Simulation summary

[TASK] interstitial In near the interface of amorphous SiO2 on amorphous InGaZnO4 (model 2), 0.6 Å into the amorphous SiO2 from interface 1, bonded to 6 O at charge +3, bonded to 6 O at charge +1 (remark: one site in one model; shallow levels aren't counted; includes a wider rearrangement of the stack): stable charge state at the VBM of amorphous InGaZnO4 = 3 e, charge state of lowest formation energy at the conduction band minimum of amorphous InGaZnO4 = 1 e